With transition-state theory on HSE06-D3(BJ) on r²SCAN+rVV10 geometries, we obtain for one Si atom on free-standing graphene with a four-atom hole (one C and its three neighbours) (remark: not checked against measurements; bonds of the sheet break open; only between two bound sites, not for getting free; leaving the opening costs more; rough, by a factor of ten or more; no tunnelling) a log10 k (k in s⁻¹) for crossing the sheet's penetration barrier at 25 °C, starting from the landing site of 0.0 and a log10 k (k in s⁻¹) for crossing the sheet's penetration barrier at 400 °C, starting from the landing site of 7.0.
Calculations on the reaction SiMe3Cl → SiMe3* + Cl* (dissociative adsorption) on monoclinic-phase HfO2(-111) with no adsorbates (in-plane supercell area 1.31 nm²) with r²SCAN+rVV10 (remark: not checked against measurements; the product has a lower form) yield an E(product) − E(separated reactants) of -2.21 eV.
With LAK on r²SCAN geometries, we obtain for a Ga atom (bonded to 4 O; 3.59 Å from the defect) at an O vacancy (charge +2; the missing O was bonded to 1 In, 1 Ga and 2 Zn; nearest metals Zn at 2.2 Å, Zn at 2.4 Å, Ga at 2.5 Å, In at 2.6 Å and Ga at 3.5 Å) in amorphous InGaZnO4 (remark: such values missed their lab check; a learned potential made the glass) a ⁷¹Ga quadrupolar coupling constant C_Q of 16.6 MHz.
Calculations on the reaction O-H* + Mn(iPr-amd)2 → O-Mn(iPr-amd)* + HiPr-amd (first ligand exchange; iPr-amd = N,N'-diisopropylacetamidinato) on α-cristobalite SiO2(101) with 4.9 single silanols per nm² (1.63 nm² cell) with HSE06-D3(BJ)//r²SCAN+rVV10 (remark: not checked against measurements; a second program differs on some of this step's energies) yield an energy of the separated products relative to the separated reactants of -0.87 eV, a reaction energy excluding product desorption (separated reactants to adsorbed products) of -1.77 eV and an energy of desorption of the gaseous product of 0.90 eV.
With DFT (r2SCAN), we obtain for IrSi in Pnma (MnP prototype, b < a < c setting, pure shear stress on (100) along [010], other strains free to relax) a lowest Christoffel eigenvalue ρv² over all propagation directions at 12.2% shear strain of 9.3 GPa.
With rev-vdW-DF2, we obtain for CH3CH(CH3)NCHCH3 adsorbed on θ-CuAl2(101) (Al/Cu-terminated) (remark: this method missed its lab check on binding energies) a ΔG_ads (harmonic approximation, 200 °C, 10 Pa) of 0.15 eV, a ΔG_ads (harmonic approximation, 300 °C, 10 Pa) of 0.44 eV and a ΔG_ads (harmonic approximation, 400 °C, 10 Pa) of 0.73 eV.
With HISS, we obtain for H_i in the interface region of HfO2 on In-terminated InP(001) (0.5 Å into the amorphous HfO2 from interface 2, the lower cation-terminated (001) face of InP against HfO2, bonded to 1 H at charge +1, bonded to 1 Hf + 1 In at charge -1) (remark: one site in one model; a metastable level in HSE06; the defect moves or rebonds away from this site; a charge may be bound only by the small cell; the same calculation in HSE06 missed its lab check) an ε(0/-1) − E_VBM, InP of 1.68 eV.
With HISS, we obtain for Si on C's site near the interface of SiO2 on 4H-SiC(1-100) (1.0 Å into the 4H-SiC from interface 2, at a site bonded to 4 Si) (remark: one site in one model; shallow levels aren't counted; its rebonding leaves an atom further out short of a bond) a thermodynamically stable charge state with EF at the 4H-SiC valence band maximum of 2 e and a q at EF = E_CBM (4H-SiC) of 0.00 e.
With r²SCAN+rVV10//rev-vdW-DF2, we obtain for the reaction 1/2 [RhCl(PF3)2]2(g) + 1/10 Si2H6(g) → Rh(s) + 2 PF3(g) + 1/5 SiCl2(g) + 3/5 HCl(g) (remark: this method missed its lab check, putting depositions too far uphill) a ΔrG at 200 °C, pi = 1 bar for every gas of -0.20 eV.
Calculations on AlCo in Pm-3m (relaxed (110)[001] shear, constant hydrostatic P = 4 GPa, stress and strain measured from the pressurized state) with DFT (r2SCAN) (remark: not checked against measurements; run without spin, though a magnetic state lies lower at the highest stress) yield an ideal shear strength (ISS) taken as the first peak in true stress of 27.9 GPa and an engineering shear strain γm corresponding to the stress maximum of 28 %.
Calculations on trisilylamine adsorbed on fluorinated bixbyite Y2O3(111), with 3.1 bridging F per nm² (adsorbed as the whole molecule, 0.52 per square nanometre) with ωB97M-V//r²SCAN+rVV10 (remark: not checked against measurements) yield a ΔE_ads (negative means binding) of -1.56 eV.
With DFT (r2SCAN), we obtain for a Ga atom (bonded to 5 O at 1.84 to 2.18 Å) in a-In–Ga–Zn–O with cation ratio In:Ga:Zn = 1:4:1 (defect-free, melt-quenched sample 3) (remark: such values missed their lab check; a learned potential made the glass) a ⁷¹Ga quadrupolar coupling constant C_Q of 16.5 MHz and an electric-field-gradient (EFG) asymmetry η of 0.55.